Y₂RhHg (Fm3̄m, no. 225) / GGA-PBEsol / atomic volume: 21.9 Å³/atom
HT-lithium cobalt dioxide / r2SCAN+U / Debye average elastic wave velocity (vm): 4.93 km/s / maximum speed of sound in any direction: 8.92 km/s / minimum sound velocity over all directions: 3.66 km/s / acoustic impedance Z (polycrystal): 39.4 MRayl / minimum lattice thermal conductivity at 300 K (Cahill model): 1.68 W m⁻¹ K⁻¹